Calculated properties

At the r2SCAN+rVV10//rev-vdW-DF2 level, cyclo[C(CHCH2)CHCHCHCH](ads) + O(ads) → cyclo[C(CHCH)CHCHCHCH](ads) + OH(ads) on Rh(211) (remark: not checked against measurements; the slab's lower magnetic state isn't used) shows a reaction energy at infinite separation of the adsorbed species of 0.02 eV.